Calculated properties

* Hf at a Σ = 11 (332)[1-10] symmetric tilt GB in body-centred cubic Mo, most open Mo substitutional site, solute coverage 1/0.93 nm⁻²: r²SCAN (remark: this method missed its lab check) segregation energy relative to a substitutional site in bulk Mo (negative = favorable segregation) -0.61 eV